DFT results

ReSnSe4 (space group No. 187) was studied in DFT-LDA, where its energy of formation equals -0.02 eV/atom.
Mg2CdZnO4 (space group Pm) was studied in WC (remark: doubtful: it includes the strain energy of another functional's geometry), where its energy of formation equals -1.93 eV/atom.
Zn2As2O7 (space group No. 12) was studied in PW91 (remark: doubtful: it includes the strain energy of another functional's geometry), where its energy of formation equals -1.11 eV/atom.
Pt2CuAl (space group No. 119) was studied in GGA-PBE, where its energy of formation equals -0.53 eV/atom.
Within GGA-PBE, TaPbSe2 (space group No. 187) (remark: doubtful: it includes the strain energy of another functional's geometry) is found to have an energy of formation of -0.65 eV/atom.
Within optB86b-vdW, Fe3Co4Ni5 (space group No. 47) (remark: doubtful: it includes the strain energy of another functional's geometry) is found to have an energy of formation of -0.04 eV/atom.
In the lab, SiC (3C, F-43m) shows a formation enthalpy of -0.325 eV/atom (298 K). 2H-SiC (starting from the wurtzite structure) was studied in r²SCAN+rVV10 (remark: doubtful: it includes the strain energy of another functional's geometry), where its energy of formation equals -0.36 eV/atom.
sodalite-type Cd4Al6O12S was studied in SevenNet-l3i5+D3(BJ) (machine-learned potential), where its energy of formation equals -2.35 eV/atom.
In2Ga2S2TeSe (space group P3) was studied in PBEsol+D3(BJ) (remark: doubtful: it includes the strain energy of another functional's geometry), where its energy of formation equals -0.43 eV/atom.
InGa2Al3As6 (space group No. 6) was studied in r2SCAN meta-GGA, where its energy of formation equals -0.52 eV/atom.
NaLaCu10 (space group No. 191) was studied in PET-OMat-S (machine-learned potential), where its energy of formation equals -0.05 eV/atom.
ordered In0.5Ga0.5AlO3 (space group No. 146) was studied in r2SCAN meta-GGA (remark: doubtful: it includes the strain energy of another functional's geometry), where its energy of formation equals -2.57 eV/atom.